Calculated properties

Formula, Space group, Case, Method, Cohesive energy (E_c) [eV/atom], experimental value
LuCd4O(BO3)3, "Cm, no. 8", -, r2SCAN meta-GGA, 5.33, -
spinel CoCr2O4, "Fd-3m, no. 227", -, r2SCAN meta-GGA, 5.42, -
B2 YAu, Pm-3m, -, r2SCAN meta-GGA, 4.68, -
RbAuI3, "C2/m, no. 12", -, r2SCAN meta-GGA, 2.37, -
orthorhombic Ru2Si3, -, on the r2SCAN structure, diffusion Monte Carlo, 5.84, -
C, Fd-3m, -, r2SCAN meta-GGA, 7.50, "cohesive energy 170 kcal/mol (diamond, approximate)"
Au2HfAl, "Fm-3m, no. 225", on the r2SCAN structure, RPA, 4.51, -
LiIO3, "P6_3, no. 173", -, r2SCAN meta-GGA, 3.27, -